DFT results

Q: What does r2SCAN give for CoNi3Sn4 in P2/m?
A: The electronic DOS in a window of about ±0.2 eV centered on the Fermi energy is 0.521 states/eV per atom.

Q: What does PBEsol give for a two-dimensional (2D) nanosheet of CoC$_{2}$N$_{2}$S$_{2}$ (+6% uniaxial strain in its plane, at right angles to a shortest lattice vector, other dimensions held)?
A: The net magnetic moment μ is 0.14 μB/atom.

Task: estimate the optB88-vdW result for Re2WMoTe8 in Pm (at 3 GPa).
Answer: electronic DOS in a window of about ±0.4 eV centered on the Fermi energy 0.409 states/eV per atom

Task: estimate the PBEsol result for rhombohedral LuGdTe$_{2}$ in R$\bar{3}$m.
Answer: theoretical band gap 0.00 eV